Calculated properties

## pristine Al(111), surface Al atom (bonded to 2 Al, and to 3 F and Cl of the adsorbate; 1.9 Å above the adsorbate-free surface's top heavy atom) beside reacted ClF3 (split into Cl (on Al) and 3 × F (on Al)), coverage 0.91 per nm²
r2SCAN+rVV10 results
remark: other products may be lower
lower end of the Al–Al bond-length range: 2.80 angstrom
longest Al–Al bond: 2.95 angstrom
d_min(Al_surf–F_ads): 1.65 angstrom
longest Al–F bond length to the adsorbate: 1.89 angstrom
substrate–adsorbate bond distance d(Al–Cl): 2.34 angstrom